First-principles data

Crystal	Space group	Case	experiment	Method	Remark	Result
ordered W₀.₇₅Mo₀.₂₅O₃	#25	(001) in-plane biaxial strain of -4.5%	-	PBEsol	-	theoretical direct gap E_g,dir 0.184 eV
ordered Ge₁.₅Si₁.₅N₄	#166	-	-	PET-OMat-S (machine-learned potential)	-	elastic stiffness constant C44 187.0 GPa
Al₃BN₄	#156	2 GPa	-	SCAN	-	theoretical E_g 5.18 eV
Cu3VSe2S2	Cmm2	+2.4% biaxial strain in the (010) plane	-	HSE06	-	theoretical direct gap E_g,dir 2.138 eV
Al₂N₄ScY	#10	(010) in-plane biaxial strain of -3%	-	PBEsol	-	atomic volume 10.1 Å³/atom
zirconium nitride fluoride	#216	-	-	PET-MAD-S 1.6+D3(BJ) (machine-learned potential)	-	lowest zone-center optical phonon frequency (negative if imaginary) 243.4 1/cm
TaInS2	P63/mmc	-	-	r²SCAN	-	lowest zone-center optical phonon frequency (negative if imaginary) 16.44 1/cm
Pb2SnTiO6	Amm2	-	-	PBE	without LO-TO splitting	maximum zone-center phonon frequency (no LO-TO splitting) 674 1/cm
Se₈Sn₂TiZr	#10	-	-	r²SCAN	-	density of states N(E) averaged over approximately E_F ± 0.4 eV 0.227 states/eV per atom
La2Zr2O7	Fd-3m	+1.5% uniaxial strain along [001]	-	RPBE	-	conduction-band effective mass 1.17 m_0
CdPb4Se5	I-4m2	-	-	PBEsol	-	calculated density 6.075 g/cm^3; average nearest-neighbour interatomic distance 2.852 Å; lattice parameter a 4.603 Å; c-axis lattice parameter 34.48 Å; mean distance d_avg of the 4 nearest atoms from the Cd site 2.677 Å
molybdenum disulfide	-	2D form, uniaxial strain ε_xx = +3%, x ∥ shortest lattice vector	-	GFN1-xTB (tight binding)	-	reciprocal of the direction-averaged inverse hole effective mass 1.076 m_0; strain energy per atom 6.348 meV atom⁻¹; σ_2D (uniaxial, tensile positive) 2.110 N/m
chalcopyrite zinc germanium arsenide	-	(110) in-plane biaxial strain of -1.5%	unstrained ZnGeAs2 (chalcopyrite, I-42d): a = 5.672, c = 11.153 Å (298 K), density = 5.32 g/cm³	PBEsol	-	lattice parameter a 5.648 Å; c-axis lattice parameter 11.03 Å; calculated density 5.439 g/cm^3; average nearest-neighbour interatomic distance 2.416 Å; minimum first-shell coordination distance d_min of As 2.414 Å; first-shell As bond distance (max.) 2.438 Å
Fe₂MnNi₅Pt₄	#47	uniaxial strain ε = -2% along [100]	-	PBEsol	-	atomic volume 12.4 Å³/atom
B2 AuZn	#221	(001) in-plane biaxial strain of -2.4%	-	PBEsol	-	lowest zone-center optical phonon frequency (negative if imaginary) 140.2 1/cm
Cl₅INa₆	#65	(001) in-plane biaxial strain of +0.5%	-	PET-MAD-S 1.6 (machine-learned potential)	-	strain energy per atom 0.230 meV atom⁻¹; mean biaxial stress (tension positive) 0.294 GPa